Simulation summary

- Fe-doped tetragonal (P42/nmc) Hf0.5Zr0.5O2 with Fe on 6.25% of cation sites and compensating vacancies on 1.56% of O sites, relaxed lattice parameters and positions (zero stress), one Hf15Zr15Fe2O63 SQS, no configurational averaging: r2SCAN+rVV10 mean Bader net atomic charge on iron 1.84 e, mean Bader net atomic charge on hafnium 2.73 e, mean Bader net atomic charge on zirconium 2.70 e, mean Bader net atomic charge on oxygen -1.35 e
- Fe-doped polar orthorhombic HfO2 (Pca2₁) with Fe on 18.8% of cation sites and charge-compensating vacancies on 4.69% of O sites, relaxed lattice parameters and positions (zero stress), one Hf26Fe6O61 SQS, no configurational averaging: r2SCAN+rVV10 mean Bader net atomic charge on iron 1.86 e, mean Bader net atomic charge on hafnium 2.72 e, mean Bader net atomic charge on oxygen -1.34 e
- antipolar Pbca phase of HfO2 with Fe substituted on 6.25% of the cation sites and 1.56% of the O sites vacant for charge compensation, relaxed lattice parameters and positions (zero stress), one Hf30Fe2O63 SQS, no configurational averaging: r2SCAN+rVV10 mean Bader net atomic charge on iron 1.86 e, mean Bader net atomic charge on hafnium 2.73 e, mean Bader net atomic charge on oxygen -1.36 e
- monoclinic P21/c ZrO2 with 18.8% cation-site Fe doping and 4.69% of O sites vacant for charge compensation, relaxed lattice parameters and positions (zero stress), one Zr26Fe6O61 SQS, no configurational averaging: r2SCAN+rVV10 (remark: an electronic state is unsure) mean Bader net atomic charge on iron 1.86 e, mean Bader net atomic charge on zirconium 2.67 e, mean Bader net atomic charge on oxygen -1.32 e
- Fe-doped orthorhombic Pbcn HfO2 with 12.5% of cation sites doped and charge-compensating O vacancies on 3.12% of O sites, relaxed lattice parameters and positions (zero stress), one Hf28Fe4O62 SQS, no configurational averaging: r2SCAN+rVV10 mean Bader net atomic charge on iron 1.86 e, mean Bader net atomic charge on hafnium 2.73 e, mean Bader net atomic charge on oxygen -1.35 e